DFT results

reaction of Mo(CH₂CHCH₂)* with H* forming Mo* and CH₃CHCH₂* on Mo(110)
functional: rev-vdW-DF2
Mo-C distance in the transition state (breaking bond): 3.35 Å
C-H distance in the transition state (forming bond): 1.53 Å
magnitude of the transition state's imaginary frequency (rigid slab): 798 cm-1
net Bader charge on the adsorbate in the transition state: -0.93 e
zero-point correction to the forward barrier: 0.01 eV